{"compound": "TiFeCo2", "space_group": "No. 225", "method": "DFT-r2SCAN", "largest atomic magnetic moment [μB]": 3.17, "saturation magnetisation μ_0M_s [T]": 1.35, "absolute DOS spin polarization at EF [%]": 56, "energy gain of the FM state over the most stable alternative spin configuration [meV per magnetic atom]": 168}